Computed values

At the HSE06 on r2SCAN geometries level, an H on metal at an O vacancy holding one H (charge +1) in amorphous In-Ga-Zn oxide (In:Ga:Zn = 4:1:1) (remark: such values missed their lab check, which had only other elements; a learned potential made the glass; some sites include a lasting rearrangement of the glass) shows a ²H nuclear quadrupole coupling constant C_Q (mean absolute value, 21 sites) of 0.044 MHz, a min abs(C_Q) for ²H over 21 sites of 0.016 MHz, a highest absolute value of C_Q(²H) across 21 sites of 0.080 MHz, a 1σ width of the distribution of ²H quadrupolar coupling (C_Q) magnitudes over 21 sites of 0.018 MHz, a mean ²H abs(C_Q), 11 sites bonded to 2 In of 0.044 MHz and a mean ²H abs(C_Q), 3 sites bonded to 1 In and 1 Ga of 0.061 MHz.

At the r2SCAN meta-GGA level, an H on metal at an O vacancy holding one H (charge -1; with two electrons trapped on metals) in a-Ga-Zn-O (cation ratio Ga:Zn = 5:1) (remark: such values missed their lab check, which had only other elements; a learned potential made the glass; some sites include a lasting rearrangement of the glass) shows a ²H nuclear quadrupole coupling constant C_Q (mean absolute value, 27 sites) of 0.076 MHz, a min abs(C_Q) for ²H over 27 sites of 0.037 MHz, a highest absolute value of C_Q(²H) across 27 sites of 0.109 MHz, a 1σ width of the distribution of ²H quadrupolar coupling (C_Q) magnitudes over 27 sites of 0.018 MHz, a mean ²H abs(C_Q), 8 sites bonded to 1 Ga of 0.074 MHz and a mean ²H abs(C_Q), 10 sites bonded to 2 Ga of 0.085 MHz.

According to LAK on r2SCAN geometries, an H on metal at interstitial H (charge -1) in a-Ga-Zn-O (cation ratio Ga:Zn = 1:5) (remark: such values missed their lab check, which had only other elements; a learned potential made the glass; some sites include a lasting rearrangement of the glass; most sites probably have a lower form) has a ²H nuclear quadrupole coupling constant C_Q (mean absolute value, 27 sites) of 0.065 MHz, a min abs(C_Q) for ²H over 27 sites of 0.037 MHz, a highest absolute value of C_Q(²H) across 27 sites of 0.097 MHz, a 1σ width of the distribution of ²H quadrupolar coupling (C_Q) magnitudes over 27 sites of 0.017 MHz, a mean ²H abs(C_Q), 18 sites bonded to 2 Zn of 0.065 MHz and a mean ²H abs(C_Q), 4 sites bonded to 3 Zn of 0.056 MHz.

According to HSE06 on r2SCAN geometries, an H on metal at an O vacancy holding two H (charge 0) in amorphous In-Ga-Zn oxide (In:Ga:Zn = 1:4:1) (remark: such values missed their lab check, which had only other elements; a learned potential made the glass; some sites include a lasting rearrangement of the glass) has a ²H nuclear quadrupole coupling constant C_Q (mean absolute value, 16 sites) of 0.071 MHz, a min abs(C_Q) for ²H over 16 sites of 0.042 MHz, a highest absolute value of C_Q(²H) across 16 sites of 0.099 MHz, a 1σ width of the distribution of ²H quadrupolar coupling (C_Q) magnitudes over 16 sites of 0.016 MHz, a mean ²H abs(C_Q), 6 sites bonded to 1 Ga of 0.076 MHz and a mean ²H abs(C_Q), 3 sites bonded to 1 Ga and 1 Zn of 0.072 MHz.

According to HSE06 on r2SCAN geometries, a hydroxyl's H at interstitial H (charge -1; with two electrons trapped on metals) in amorphous Ga-Zn oxide (Ga:Zn = 2:1) (remark: such values missed their lab check, which had only other elements; a learned potential made the glass; some sites may ionize in a larger cell; some sites aren't minima in HSE06; most sites include a lasting rearrangement of the glass) has an avg. absolute ²H QCC (C_Q, 10 sites, attached O bonded to 1 Ga + 2 Zn) of 0.229 MHz.

At the r2SCAN meta-GGA level, a hydroxyl's H at interstitial H (charge -1; with two electrons trapped on metals) in amorphous In-Ga-Zn oxide (In:Ga:Zn = 2:1:2) (remark: such values missed their lab check, which had only other elements; a learned potential made the glass; most sites may ionize in a larger cell; some sites aren't minima in HSE06; most sites include a lasting rearrangement of the glass; most sites are probably less stable than at charge +1) shows an avg. absolute ²H QCC (C_Q, 7 sites, attached O bonded to 2 In + 1 Zn) of 0.225 MHz and an avg. absolute ²H QCC (C_Q, 6 sites, attached O bonded to 1 In + 2 Zn) of 0.259 MHz.